Calculated properties

ωB97M-V//ωB97X-D3(BJ) run on gas-phase C6H6⁺ formation via e⁻ + Fe(C6H6)(C4H6) → Fe(C4H6) + C6H6⁺ + 2e⁻, ligand: butadiene (remark: not checked against measurements; the double hybrid and the other functionals disagree) finished: thermochemical onset at 0 K = 10.73 eV
ωB97M-V//ωB97X-D3(BJ) run on gas-phase dissociative ionization e⁻ + CoCp(CO)(NMe3) → Co(CO)(NMe3) + Cp⁺ + 2 e⁻ (remark: not checked against measurements; a ground state's spin is unsure) finished: thermochemical onset at 0 K = 11.28 eV
ωB97M-V//ωB97X-D3(BJ) run on gas-phase dissociative ionization e⁻ + Hf(NMe2)2(OiPr) → Hf(NMe2)(OiPr) + NMe2⁺ (rearranged) + 2 e⁻ (remark: not checked against measurements) finished: thermochemical onset at 0 K = 9.39 eV
CCSD(T)//ωB97X-D3(BJ) run on gas-phase dissociative electron attachment e⁻ + Si(OMe)2(OiPr) → Si(OMe)(OiPr) + OCH3⁻ (remark: not checked against measurements) finished: thermochemical onset at 0 K = 1.30 eV
CCSD(T)//ωB97X-D3(BJ) run on gas-phase dissociative electron attachment e⁻ + SnCl2(NHMe2) → SnCl2⁻ + HNMe2 (remark: not checked against measurements) finished: thermochemical onset at 0 K = -0.38 eV
CCSD(T)//ωB97X-D3(BJ) run on gas-phase WCl4⁺ production via e⁻ + WCl4(NH2) → WCl4⁺ + NH2 + 2e⁻ (remark: not checked against measurements) finished: thermochemical onset at 0 K = 11.28 eV
B2GP-PLYP-D3(BJ)//ωB97X-D3(BJ) run on gas-phase dissociative ionization e⁻ + As(iPr)3 → As(iPr)2⁺ + iPr + 2 e⁻ (remark: not checked against measurements) finished: thermochemical onset at 0 K = 9.60 eV
ωB97M-V//ωB97X-D3(BJ) run on the gas-phase dissociative electron attachment e⁻ + LaCp2Br → LaCpBr + Cp⁻ (remark: not checked against measurements) finished: thermochemical onset at 0 K = 2.74 eV
CCSD(T)//ωB97X-D3(BJ) run on gas-phase dissociative ionization e⁻ + PhPO3H2 → C6H6O2P⁺ (SMILES O=[P](O)c1ccccc1) + OH + 2 e⁻, parent molecule: phenylphosphonic acid (remark: not checked against measurements) finished: thermochemical onset at 0 K = 12.02 eV
ωB97M-V//ωB97X-D3(BJ) run on gas-phase dissociative ionization e⁻ + VH(OEt)3 → V(OEt)3 + H⁺ + 2 e⁻ (remark: not checked against measurements) finished: thermochemical onset at 0 K = 15.59 eV
r2SCAN-D4//ωB97X-D3(BJ) run on BCl2⁺ + hmds + 2 e⁻ channel of gas-phase electron-impact ionization of BCl2(hmds), hmds: bis(trimethylsilyl)amido (remark: not checked against measurements) finished: thermochemical onset at 0 K = 12.69 eV
CCSD(T)//ωB97X-D3(BJ) run on the gas-phase dissociative electron attachment e⁻ + Al(CH2Ph)Cl2 → Al(CH2Ph)Cl + Cl⁻ (remark: not checked against measurements) finished: thermochemical onset at 0 K = 1.56 eV
CCSD(T)//ωB97X-D3(BJ) run on gas-phase dissociative ionization e⁻ + Mg(NH2)(OtBu) → Mg(NH2)⁺ + OtBu + 2 e⁻ (remark: not checked against measurements) finished: thermochemical onset at 0 K = 11.43 eV
r2SCAN-D4//ωB97X-D3(BJ) run on acac⁻ loss channel Pt(OH)(acac) + e⁻ → Pt(OH) + acac⁻ for the isolated molecule, acac: acetylacetonato (remark: not checked against measurements) finished: thermochemical onset at 0 K = 0.87 eV
ωB97M-V//ωB97X-D3(BJ) run on gas-phase dissociative ionization e⁻ + MnCp(CO)(SMe2) → MnCp(CO)⁺ + Me2S + 2 e⁻ (remark: not checked against measurements) finished: thermochemical onset at 0 K = 6.77 eV
PBE0-D3(BJ)//ωB97X-D3(BJ) run on gas-phase ion-pair formation e⁻ + GeH3(NMe2) → GeH3⁻ + NMe2⁺ (rearranged) + e⁻ (remark: not checked against measurements) finished: thermochemical onset at 0 K = 7.18 eV